Simulation summary

PtAl2 (Fm-3m), dissolved Ag, rich limits set by the pure elements or spontaneous vacancies, ignoring other compounds; RPBE on r2SCAN geometries (remark: the same calculation in r2SCAN missed its lab check); equilibrium activation energy of diffusion by Al vacancies, from its most stable site (Pt-rich): 1.64 eV; equilibrium activation energy of diffusion by Al vacancies, from its most stable site (Al-rich): 4.54 eV
RhAl (Pm-3m), dissolved Sc, rich limits set by the pure elements or spontaneous vacancies, ignoring other compounds; PBEsol on r2SCAN geometries (remark: the same calculation in r2SCAN missed its lab check); equilibrium activation energy of diffusion by Al vacancies, from its most stable site (Rh-rich): 2.24 eV; equilibrium activation energy of diffusion by Al vacancies, from its most stable site (Al-rich): 4.18 eV
AlOs (Pm-3m, #221), Rh in solid solution, chemical-potential range limited by precipitation of the pure elements or by vacancies forming spontaneously, without other compounds as competing phases; RPBE on r2SCAN geometries (remark: the same calculation in r2SCAN missed its lab check; this route is in doubt); equilibrium activation energy of diffusion by Al vacancies, from its most stable site (Os-rich): 7.93 eV; equilibrium activation energy of diffusion by Al vacancies, from its most stable site (Al-rich): 10.10 eV